Computed values

| Compound | Space group | System | Functional | Remark | Work function [eV] |
|---|---|---|---|---|---|
| hexagonal PdCo | P-6m2 | (11-20) surface, thickness t = 5.3 Å | PBEsol | - | 4.76 |
| tetragonal Zr4CN3 | P4/mmm | (110) surface, thickness t = 4.6 Å | PBEsol | - | 2.47 |
| Ta3Mo4 | R-3m | (0001) surface, 13.0 Å film | r²SCAN+SOC | - | 3.92 |
| orthorhombic InBaSb | Pnma | (100) surface, thickness t = 8.2 Å | PBEsol | - | 3.44 |
| MgIn3Sn2 | Cmmm | (010) surface, 7.1 Å film | HSE06 | - | 4.04 |
| Sc4Rh2AuCu | R-3m | (10-10) surface, 6.6 Å film | HISS | - | 3.40 |
| tetragonal V2Ti2HfN5 | I4/mmm | (110) surface, thickness t = 8.5 Å | optPBE-vdW | - | 3.16 |
| FeNi5 | P4/mmm | (110) surface, 6.9 Å film | LDA | - | 4.81 |
| tetragonal Sr2Sb2Te | I4/mmm | (100) surface, thickness t = 6.4 Å | PBEsol | - | 3.83 |
| Zr2ZnAl | - | (100) film, about 11 Å thick ({110} on the underlying tetragonal axes), with Tl for the outermost Al | vdW-DF2 | - | 4.15 |
| tetragonal AgTiZr | P4/nmm | (101) surface, thickness t = 9.7 Å | LDA | - | 4.05 |
| cubic InZnBa2 | Fm-3m | (110) surface, thickness t = 5.8 Å | r²SCAN+SOC | - | 2.46 |
| Ti4RuPd | P4/mmm | (110) surface, 4.3 Å film | PBEsol | - | 4.33 |
| orthorhombic Cu4Pt2Co | Immm | (100) surface, thickness t = 6.7 Å | r2SCAN | - | 4.51 |
| RuRhPt2Al4 | P4mm | (110) surface, 4.3 Å film | r2SCAN | - | 4.95 |
| monoclinic La6CO5 | C2/m | (010) surface, thickness t = 5.5 Å | r2SCAN | - | 2.51 |
| tetragonal SnPd5Te2 | I4/mmm | 2D slab, 1 ML | rVV10 | doubtful | 4.49 |
| trigonal Ag3CaSr2 | P-3m1 | (11-20) surface, thickness t = 8.0 Å | r2SCAN | - | 2.64 |
| orthorhombic RuB | Immm | (010) surface, thickness t = 4.9 Å | r²SCAN+SOC | - | 5.54 |
| ordered SrMg0.5Zn0.5 | - | thin (110)-oriented layer, ~8 Å thick, outermost Mg replaced by In | r2SCAN | - | 3.03 |
| cubic MnCr2V | F-43m | (110) surface, thickness t = 8.0 Å | rMS-RPBEl | doubtful: the run may have ended in a false, metastable or unconverged electronic or spin state | 4.47 |
| Cu4RuY5 | - | thin (110)-oriented layer, ≈7-Å-thick layer | r2SCAN | - | 3.38 |
| trigonal AuPdSb2 | P-3m1 | (10-10) surface, thickness t = 14.7 Å | r²SCAN+SOC | - | 4.65 |
| Ba3Ca | P-6m2 | (11-20) surface, 6.3 Å film | HSEsol | doubtful: a label or description may not fit the structure that was computed | 2.42 |
| HfNbMn2 | Fm-3m | (110) surface, 4.3 Å film | HISS | doubtful | 4.05 |
| monoclinic Mo8W2Nb | C2/m | (100) surface, thickness t = 11.2 Å | HSE06 | - | 3.77 |
| orthorhombic CoIr3 | Imm2 | (100) surface, thickness t = 6.7 Å | HSE12s | doubtful | 4.52 |
| orthorhombic VNi2P3 | Pmc21 | (110) surface, thickness t = 9.0 Å | r2SCAN | - | 5.31 |
| CaCu2Al2 | I4/mmm | (100) surface, 8.3 Å film | MS-B86bl | - | 3.69 |
| Rh4Cr | - | thin (110)-oriented layer, around 13 Å thick, {210} surface in the parent cubic setting, substitutional Co on the outermost Rh sites | r2SCAN | doubtful | 4.45 |
| W4Ni3 | Cm | (010) surface, 6.6 Å film | HSE06 | doubtful: the cell's symmetry or starting geometry may have kept it from a lower structure | 4.29 |
| tetragonal WV2Si2 | P4/mbm | (100) surface, thickness t = 16.1 Å | r2SCAN | - | 4.68 |